Calculations on molybdenum(110) on top of β-NaFeO2-structured lithium gallate (100) with r2SCAN+rVV10 with HSE06 band edges yield an electron barrier of 1.21 eV. With r2SCAN+rVV10 with HSE06 band edges, we obtain for I4/mcm thallium indium diselenide (110) contacted by Pnma platinum silicide (011) (remark: this method failed a lab check: a barrier's change between two metals on one substrate) an electron barrier of -0.09 eV. Calculations on P-62m TaN(10-10) on C2/c Ba2ZnO3(010) with r2SCAN+rVV10 with HSE06 band edges (remark: this method failed a lab check: a barrier's change between two metals on one substrate) yield an electron barrier of 1.02 eV and a hole barrier of 3.45 eV. With r2SCAN+rVV10 with HSE06 band edges, we obtain for Al(111) on YAlO3(010) (orthorhombic perovskite structure) an electron barrier of 2.74 eV. With r2SCAN+rVV10 with HSE06 band edges, we obtain for Pnna bismuth niobate (010) contacted by Fm$\bar{3}$m yttrium dihydride (110) (remark: this method failed a lab check: a barrier's change between two metals on one substrate) an electron barrier of 0.77 eV. Calculations on the Au$_{3}$In–InGaAs$_{2}$(110) interface with r2SCAN with HSE06 band edges (remark: this method failed its lab check) yield an electron barrier of 0.16 eV. With r2SCAN+rVV10 with HSE06 band edges, we obtain for Immm Nb3B4(101) on R-3m Ge4As2Te7(0001) (remark: this method failed a lab check: a barrier's change between two metals on one substrate) an electron barrier of 0.28 eV. With r2SCAN+rVV10 with HSE06 band edges, we obtain for P2$_{1}$/c bismuth oxide (010) contacted by Fd$\bar{3}$m LiZn(111) (remark: this method failed a lab check: a barrier's change between two metals on one substrate) an electron barrier of 1.23 eV. Calculations on the a-Sc$_{0.7}$Ca$_{0.3}$O$_{1.35}$/silicon interface with r2SCAN with hybrid band edges (remark: a learned potential made the glass; this method failed its lab check) yield an electron barrier of 1.978 eV. With r2SCAN+rVV10 with HSE06 band edges, we obtain for F$\bar{4}$3m aluminum phosphide (110) contacted by Pbcn dimolybdenum carbide (010) (remark: this method failed a lab check: a barrier's change between two metals on one substrate) an electron barrier of 0.79 eV and a hole barrier of 1.48 eV. With r2SCAN+rVV10 with HSE06 band edges, we obtain for monolayer BiOBr on Pd(111) (remark: this method failed a lab check: a barrier's change between two contacts, against spectra) an electron barrier of -0.291 eV. With r2SCAN with HSE06 band edges, we obtain for the LaPd$_{3}$–AlGaSb$_{2}$(001) interface (remark: this method failed its lab check) an electron barrier of 0.37 eV and a hole barrier of 0.48 eV.